{"compound": "defect chalcopyrite ZnGa2S4", "space_group": "I-4", "system": "on the r2SCAN structure", "method": "evGW0", "calculated energy band gap [eV]": 4.17}
{"compound": "spinel Yb2CdS4", "measured": "optical gap = 2.5 eV (spinel, approximate, optical absorption)", "method": "revTPSS", "calculated energy band gap [eV]": 0.00}